Mg3HgTe4 in P-43m
functional: r2SCAN+D4
average volume per atom: 33.7 A^3/atom

tetragonal BaO2 in I4/mmm, +1.5% uniaxial strain along [001]
functional: r2SCAN
calculated minimum direct energy gap: 2.750 eV

CuIn2AsTe2 in I-4m2
functional: PBEsol
average volume per atom: 29.0 A^3/atom

Ba$_2$AgSb in R3m
functional: HSE06
calculated minimum direct energy gap: 1.134 eV

NbAl in Fd-3m
functional: PBEsol+DMFT
highest long-lived on-site d-electron moment in the paramagnetic (PM) phase: 0.136 μB
largest unscreened (instantaneous) d-shell local moment: 1.712 μB
mass enhancement m*/m: 1.115

Pd8TeS in P-4, -0.8% biaxial strain in the (001) plane
functional: PBEsol
minimum optical phonon frequency ω$_{min}$ at the Γ point (imaginary modes negative): 63.69 cm^-1

Rb$_4$H$_2$O$_2$BrCl in Pm
functional: r2SCAN
ε$_s$: 6.0

TiCoAl5 in P4/mmm
functional: LDA
average volume per atom: 14.6 A^3/atom

K$_4$H$_3$F in I4/mmm, pressure: 3 GPa
functional: r2SCAN+D3(BJ)
calculated minimum direct energy gap: 4.125 eV

Ta$_4$CN$_3$ in Pmm2
functional: r2SCAN
formation energy: -1.10 eV/atom

W$_3$MoSe$_4$Te$_4$ in Pmm2
functional: r2SCAN
remark: doubtful: it includes the strain energy of another functional's geometry
formation energy: -0.38 eV/atom

Ta$_4$FeCo in I422
functional: r2SCAN
minimum optical phonon frequency ω$_{min}$ at the Γ point (imaginary modes negative): 86.85 cm^-1

In$_2$Ga$_2$N$_3$As in Pm
functional: r2SCAN+SOC
formation energy: -0.11 eV/atom

AgGaGeSe$_4$ in I-4
functional: r2SCAN
remark: without LO-TO splitting
maximum zone-center phonon frequency (no LO-TO splitting): 274 cm^-1

VGe in P213
functional: r2SCAN
minimum optical phonon frequency ω$_{min}$ at the Γ point (imaginary modes negative): 122.1 cm^-1

WV$_2$S$_2$Se$_4$ in Cm
functional: rVV10
K$_0$: 48 GPa